First-principles data

According to DD-r2SCAN, In on Hf's site next to interstitial H in monoclinic HfO2 (P21/c) (net spin 1 μB at charge +1 and 0 μB at charge 0) (remark: the host itself traps this carrier about as well) has an E(+/0) - E$_{VBM}$ of 0.83 eV and a donor ionization energy (+/0) of 5.75 eV.

According to HSE06, Re$_{\mathrm{Ce}}$ in ceria (CeO$_{2}$) (remark: spin-orbit coupling matters here, and is left out; less sure for a partly filled d or f shell; r2SCAN misplaces the host's 4f levels; the host's gap may be too narrow) has an E(3+/2+) - E$_{VBM}$ of 2.47 eV, an E$_{CBM}$ - E(3+/2+) of 1.16 eV, an E(2+/+) - E$_{VBM}$ of 2.86 eV and an E$_{CBM}$ - E(2+/+) of 0.77 eV.

At the HSE06 level, B on Si's site next to interstitial C in 4H-SiC (P63mc) (in its lowest form at each charge) (remark: its two charges lie on unlike sites or axes; not checked against measurements) shows an E(+/0) - E$_{VBM}$ of 1.74 eV, a dε(+1/0)/dP, referenced to the VBM of 4 meV/GPa and a ∂(E$_{CBM}$ − ε(+1/0))/∂P of -2 meV/GPa.

According to r2SCAN with HSE06 band edges, Ce on Sc's site in ScAl7N8 (Cm) (an ordered alloy) (remark: less sure for a partly filled d or f shell; the host's gap may be too narrow; not checked against measurements) has an E(+/0) - E$_{VBM}$ of 3.22 eV and a donor ionization energy (+/0) of 2.13 eV.

According to HSE06, interstitial O in amorphous In-Ga-Zn oxide (In:Ga:Zn = 3:2:1) (at a site where it rests at charge 0 as a peroxide ion, with O bonded to Ga at 1.88 Å, In at 2.26 Å, and O bonded to In at 2.10 Å, In at 2.24 Å) (remark: a learned potential made the glass; not checked against measurements, and a related check on crystals missed; one site in one model) has an E(0/2-) - E$_{VBM}$ of 1.55 eV.

According to r2SCAN with HSE06 band edges + a polaron self-interaction correction, Er$_{\mathrm{Hf}}$ in zircon-type HfSiO$_{4}$ (remark: the host's gap may be too narrow; this method missed its lab check; 4f levels left out) has an acceptor ionization energy (0/-) of 0.88 eV and an E$_{CBM}$ - E(0/-) of 6.36 eV.

According to r2SCAN+rVV10 on r2SCAN geometries, an added gallium atom in amorphous SiO$_{2}$ of low density (mean over cells' lowest sites) (remark: not checked against measurements; the glass is a bond-switching model; inside a band) has an E(2+/+) - E$_{VBM}$ of -0.22 eV.

According to DD-r2SCAN, V$_{\mathrm{O}}$-Ca$_{\mathrm{Zr}}$ in monoclinic ZrO$_{2}$ (in its lowest form at each charge) (remark: not checked against measurements) has an E(-/2-) - E$_{VBM}$ of 5.31 eV, a dε(-1/-2)/dP, referenced to the VBM of 10 meV/GPa and a ∂(E$_{CBM}$ − ε(-1/-2))/∂P of -8 meV/GPa.

At the HSE06 level, Ru$_{\mathrm{i}}$ in Al$_{7}$BN$_{8}$ (Cm, monoclinic) (an ordered alloy) (remark: a lower state may be missing; less sure for a partly filled d or f shell; the carriers may be the host's own; a charge may not be stable; the host's gap may be too narrow; this method missed its lab check) shows an E(-/2-) - E$_{VBM}$ of 4.57 eV and an E$_{CBM}$ - E(-/2-) of 0.48 eV.

At the r2SCAN level, Re on Mg's site in MgO (Fm-3m) (net spin 1 μB at charge +4 and 2 μB at charge +3) (remark: an unsure charge correction; one charge would lose its carrier to a band; this method missed its lab check) shows an E(4+/3+) - E$_{VBM}$ of -0.27 eV and an E$_{CBM}$ - E(4+/3+) of 5.96 eV.

According to HSE06, Li$_{\mathrm{Ga}}$ in ordered Ga$_{0.875}$Al$_{0.125}$As (F$\bar{4}$3m, cubic) (an ordered alloy, on the 24g site with 4 As neighbours at a mean 2.46 Å) (remark: spin-orbit coupling matters here, and is left out; may be too deep) has an E(-/2-) - E$_{VBM}$ of 0.37 eV and an E$_{CBM}$ - E(-/2-) of 1.12 eV.

According to G₀W₀@r2SCAN + r2SCAN relaxation energies, a Bi-on-Al substitution in ordered AlSb₀.₁₂₅As₀.₈₇₅ (#216) (an ordered alloy, on the 16e site with 4 As neighbours at a mean 2.48 Å) (remark: spin-orbit coupling matters here, and is left out; a charge may not be stable; not converged with the cell's size; not checked against measurements) has an E(2+/+) - E$_{VBM}$ of 0.27 eV.

At the HSE06 level, H$_{\mathrm{i}}$-Be$_{\mathrm{Al}}$ in wurtzite AlN (P6$_{3}$mc, hexagonal) (net spin 1 μB at charge -1 and 0 μB at charge -2) (remark: one charge is never the lowest (negative U); the pair isn't bound at some charges) shows an E(-/2-) - E$_{VBM}$ of 2.93 eV and an E$_{CBM}$ - E(-/2-) of 2.66 eV.

At the r2SCAN with HSE06 band edges level, Ir$_{\mathrm{Li}}$ in ferroelectric LiNbO$_{3}$ (R3c, rhombohedral) (remark: spin-orbit coupling matters here, and is left out; a charge may not be stable; less sure for a partly filled d or f shell; the host's gap is unsure) shows an E(3+/2+) - E$_{VBM}$ of 2.23 eV, an E$_{CBM}$ - E(3+/2+) of 2.80 eV, an E(2+/2-) - E$_{VBM}$ of 4.00 eV and an E$_{CBM}$ - E(2+/2-) of 1.03 eV.

At the DD-r2SCAN level, N$_{\mathrm{O}}$ in anatase (TiO$_{2}$) (net spin 1 μB at charge +2 and 0 μB at charge +1, in a metastable form at charge +2) (remark: one charge is never the lowest (negative U)) shows an E(2+/+) - E$_{VBM}$ of 2.60 eV and an E$_{CBM}$ - E(2+/+) of 1.37 eV.

According to HSE06, Br$_{\mathrm{S}}$ in rhombohedral MoS$_{2}$ (on the 3a site with 3 Mo neighbours at a mean 2.40 Å) (remark: this method missed its lab check) has an E(+/0) - E$_{VBM}$ of 0.87 eV and a donor ionization energy (+/0) of 0.43 eV.

At the DD-r2SCAN level, Zn$_{\mathrm{Cu}}$-Zn$_{\mathrm{Cu}}$ in cuprite (Cu$_{2}$O) (in its lowest form at each charge) (remark: not checked against measurements) shows an E(+/0) - E$_{VBM}$ of 0.63 eV, a dε(+1/0)/dP, referenced to the VBM of -5 meV/GPa and a ∂(E$_{CBM}$ − ε(+1/0))/∂P of 26 meV/GPa.

At the HSE06 level, Si$_{\mathrm{N}}$-Si$_{\mathrm{N}}$ in β-Si$_{3}$N$_{4}$ (in its lowest form at each charge) (remark: the pair may not be bound; not checked against measurements) shows an E(2+/0) - E$_{VBM}$ of 1.20 eV, a dε(+2/0)/dP, referenced to the VBM of -1 meV/GPa and a ∂(E$_{CBM}$ − ε(+2/0))/∂P of 15 meV/GPa.

At the DD-r2SCAN level, Pb$_{\mathrm{Zn}}$ in zincblende ZnS (F$\bar{4}$3m, cubic) (in its lowest form at each charge) (remark: not checked against measurements) shows an E(2+/+) - E$_{VBM}$ of 0.81 eV, a dε(+2/+1)/dP, referenced to the VBM of -2 meV/GPa and a ∂(E$_{CBM}$ − ε(+2/+1))/∂P of 63 meV/GPa.

At the HISS level, C on O's site in HfZrO4 (Pc) (on the O site with 2 Hf + 2 Zr neighbours at a mean 2.19 Å, and after taking an electron on the O site with 2 Hf + 2 Zr neighbours at a mean 2.19 Å, net spin 0 μB at charge +4 and 1 μB at charge +3, in a metastable form at charge +3) (remark: it has rearranged away from the named sites; this method missed its lab check) shows an E(4+/3+) - E$_{VBM}$ of 4.93 eV and an E$_{CBM}$ - E(4+/3+) of 1.56 eV.

At the DD-r2SCAN level, Zn$_{\mathrm{Ga}}$-Zn$_{\mathrm{Ga}}$ in wurtzite GaN (in its lowest form at each charge) (remark: the pair may not be bound; its two charges lie on unlike sites or axes; not checked against measurements) shows an E(-/2-) - E$_{VBM}$ of 1.44 eV, a dε(-1/-2)/dP, referenced to the VBM of 5 meV/GPa and a ∂(E$_{CBM}$ − ε(-1/-2))/∂P of 32 meV/GPa.

At the DD-PBE0 on r2SCAN geometries level, one Ti atom dissolved in the fluorosilicate dielectric (SiOF) with 7% F (mean over cells' lowest sites) (remark: not checked against measurements; the glass is a bond-switching model) shows an E(3+/2+) - E$_{VBM}$ of 2.56 eV, an E(2+/+) - E$_{VBM}$ of 6.66 eV and an E(+/0) - E$_{VBM}$ of 6.79 eV.

According to PBEsol on r2SCAN geometries, interstitial In in amorphous LaAlO$_{3}$ (mean over cells' lowest sites) (remark: not checked against measurements; a learned potential made the glass; charge or spin leaves the guest in some cells) has an E(+/0) - E$_{VBM}$ of 3.13 eV.

According to HISS, W$_{\mathrm{In}}$-Ga$_{\mathrm{Zn}}$ in InGaZnO$_{4}$ (P2/m, monoclinic) (with its cations ordered, on the In site with 6 O neighbours at a mean 2.19 Å, net spin 1 μB at charge +3 and 2 μB at charge +2) (remark: the pair isn't bound at some charges; this method missed its lab check) has an E(3+/2+) - E$_{VBM}$ of 2.77 eV and an E$_{CBM}$ - E(3+/2+) of 1.28 eV.